DFT results

Within r2SCAN, an interstitial K atom in amorphous SiOC with 9% C and no H (charge state q = +1, lowest-energy site per supercell, averaged over supercells) (remark: this method missed its lab check; the glass is a bond-switching model) is found to have a shortest interatomic distance from K of 2.78 Å.

Within rev-vdW-DF2, *SiF3 → *SiF2 + *F over W(110) (remark: this method missed its lab check) is found to have a transition-state energy relative to the adsorbed reactant of 0.60 eV.

C on O's site next to interstitial H in monoclinic HfO2 (P21/c) (charge +1, on the O site with 3 Hf at 2.04 to 2.14 Å, atom: O with 1 C at 1.53 Å and 3 Hf at 2.15 to 2.21 Å, 1.5 Å from the defect) was studied in PBEsol ΔSCF on r²SCAN geometries (remark: such values missed their lab check), where its oxygen 1s core-electron binding energy minus its value at the same site in the defect-free lattice equals 1.84 eV and its O 1s core-level shift with respect to the site-averaged pristine bulk value equals 1.61 eV.

Within r²SCAN with HSE06 band edges, Si at the O position in B-Ta2O5 (4e position, CN = 2 (Ta), average neighbour distance 1.91 Å) (remark: a lower state may be missing; the host's gap is unsure) is found to have a (+4/+2) level relative to the valence band maximum of 3.77 eV and a (+4/+2) level's depth below the conduction band minimum of 0.97 eV.